With r2SCAN with independent particles and HSE06's gap, we obtain for CuHgTeBr (Pmma) a difference in optical absorption threshold between polarizations of 0.16 eV, a high-frequency dielectric constant ε∞ in the independent-particle approximation of 6.77, a maximum theoretical power conversion efficiency (PCE) of a solar absorber layer 30 nm thick of 7.3 % and an absorption coefficient at 589 nm of 0.08 per μm.

With r2SCAN with independent particles and HSE06's gap, we obtain for CaO2 (C2/c) (gap: HSE06, wavelength: 589, thickness: 500) a difference in optical absorption threshold between polarizations of 0.22 eV, an absorption coefficient at 589 nm of 0.00 per μm, a maximum theoretical power conversion efficiency (PCE) of a solar absorber layer 500 nm thick of 0.0 %, a high-frequency dielectric constant ε∞ in the independent-particle approximation of 3.05 and an Abbe number of 54.3.

With r2SCAN with independent particles and HSE06's gap, we obtain for orthorhombic perovskite bismuth indate (Pna2₁, no. 33) (gap: HSE06, wavelength: 589, thickness: 500) a difference in optical absorption threshold between polarizations of 0.03 eV, an absorption coefficient at 589 nm of 0.00 per μm, a maximum theoretical power conversion efficiency (PCE) of a solar absorber layer 500 nm thick of 0.0 %, a high-frequency dielectric constant ε∞ in the independent-particle approximation of 5.09 and an Abbe number of 20.8.

With r2SCAN with independent particles and HSE06's gap, we obtain for KUS3 (P63/mmc) a difference in optical absorption threshold between polarizations of 0.07 eV, a high-frequency dielectric constant ε∞ in the independent-particle approximation of 6.05, a maximum theoretical power conversion efficiency (PCE) of a solar absorber layer 30 nm thick of 11.0 % and an absorption coefficient at 589 nm of 4.30 per μm.